Simulation summary

With r2SCAN0, we obtain for WPr<sub>7</sub>Cs<sub>24</sub>O<sub>24</sub> in Cm (remark: 4f levels left out) a calculated E<sub>g</sub> of 1.40 eV. Calculations on SnAlAgTe<sub>4</sub>(100) in I-4 with r2SCAN+rVV10 yield a surface energy of 0.47 J m-2. Calculations on Sn on Nb's site in Nb9VO25 in I-4 with r2SCAN, against HSE06's band edges yield a donor energy level below the bottom of the conduction band of 2.42 eV, an acceptor level above the VBM of 1.09 eV and a depth of the defect's deepest level from the nearer band edge of 1.09 eV. Calculations on Ta<sub>8</sub>Ti<sub>7</sub>ScC<sub>16</sub> in P-1 with DFT-r2SCAN yield an E<sub>f</sub> of -0.89 eV/atom. With DFT-r2SCAN, we obtain for the (110) surface of zinc-blende GeSi in F-43m (remark: on (110), next to Ge and Si) a r2SCAN dissociative adsorption energy of H<sub>2</sub> (adjacent fragments) of -1.45 eV. With DFT-r2SCAN, we obtain for PtPd<sub>5</sub>Si(001) in P4/mmm (slab: large) an E<sub>ad</sub> of H using r²SCAN of -0.84 eV, an E<sub>ad</sub> of S using r²SCAN of -3.022 eV and a hydrogen adsorption energy minus sulfur adsorption energy with the r2SCAN meta-GGA functional of 2.18 eV. Calculations on Bi<sub>2</sub>Ti<sub>2</sub>CaO in P4/mmm with DFT-r2SCAN yield a maximum local magnetic moment of 0.51 μB, a μ<sub>0M</sub> of 0.00 T, a magnitude of the spin polarisation P at the Fermi energy of 0.00 % and an energy advantage of parallel spin alignment over the best alternative arrangement of -20 meV per magnetic atom. Calculations on calcium ethanedioate (CaC<sub>2</sub>O<sub>4</sub>) in Pmna with DD-r2SCANH yield a DD-r²SCANH direct–fundamental gap difference E<sub>g</sub>,dir − E<sub>g</sub> of 0.07 eV. Calculations on PtCo<sub>15</sub>Mg<sub>16</sub>Ge<sub>16</sub> in I-42m with DFT-r2SCAN yield an E<sub>f</sub> of -0.23 eV/atom. With DFT-r2SCAN, we obtain for wurtzite beryllium monoxide in P6<sub>3</sub>mc a flatness of the minimum-surface-energy crystal shape of 1, an area fraction of the dominant facet family in the Wulff shape of 35.2 % and a weighted surface energy of the Wulff shape of 1.94 J m-2. Calculations on Zn4Se3S in R3m with the study of doping limits (r2SCAN, against HSE06's band edges) yield an n-type Fermi-level limit below E<sub>C</sub> of -0.095 eV and a p-type Fermi level limit above E<sub>v</sub> of -0.52 eV. With r2SCAN+U, we obtain for Mn<sub>11</sub>ZnO<sub>16</sub> in C222 a bulk modulus K of 145 GPa. Calculations on CdCuAgSiTe<sub>4</sub> in I-4 with the study of doping limits (r2SCAN, against HSE06's band edges) yield an n-type Fermi-level limit below E<sub>C</sub> of 0.70 eV, a p-type Fermi level limit above E<sub>v</sub> of 0.00 eV and a doping limit (lesser of n-type and p-type) of 0.00 eV. With r2SCAN+rVV10, we obtain for Ag3Ge5P6 in I-43m a shear modulus G of 42 GPa and an elastic modulus of 106 GPa. With DFT-r2SCAN, we obtain for InCaBr<sub>3</sub> in Cmcm an E<sub>f</sub> of -1.70 eV/atom. With r2SCAN+rVV10, we obtain for PaB<sub>12</sub>(111) in Fm-3m a surface energy of 3.33 J m-2. With DFT-r2SCAN, we obtain for HfSrAs<sub>2</sub>(10-14) in R-3m an E<sub>vac</sub> − E<sub>F</sub> of 3.73 eV. With DFT-r2SCAN, we obtain for anti-Th3P4-type Bi<sub>3</sub>Gd<sub>4</sub>(310) (remark: on the GdBi side of (310), next to Gd) a r2SCAN dissociative adsorption energy of H<sub>2</sub> (adjacent fragments) of -1.02 eV. Calculations on defect chalcopyrite CdGa2Te4 in I-4 with DFT-HSE06 yield a calculated lowest direct bandgap of 2.00 eV and a calculated fundamental gap including spin–orbit effects of 1.69 eV. With DFT-r2SCAN, we obtain for W<sub>2</sub>B<sub>3</sub> in Cmcm a density of 14.17 g/cc, a cohesion energy of 7.09 eV/atom and a D(E<sub>F</sub>) of 0.354 per eV per atom. With r2SCAN+rVV10, we obtain for plumbic bromide (PbBr<sub>4</sub>) in P2<sub>1</sub>/c a net magnetization of 0.00 Bohr magnetons per atom. With DFT-r2SCAN, we obtain for LuCa<sub>2</sub>SbO<sub>6</sub> in R-3 a V/N of 13.1 Å^3/atom. Calculations on CdCuAsO<sub>4</sub> in Cmcm with DFT-r2SCAN yield a self-trapping energy E<sub>ST</sub> of a hole of 0.179 eV and a separation between the STH level and the top of the valence band of 0.48 eV. Calculations on MnCu<sub>2</sub>Te<sub>2</sub>(100) in F-43m with DFT-r2SCAN (remark: on (100), C next to Mn, H to Cu and Mn) yield a r2SCAN dissociative adsorption energy of CH<sub>4</sub> (adjacent fragments) of 1.73 eV.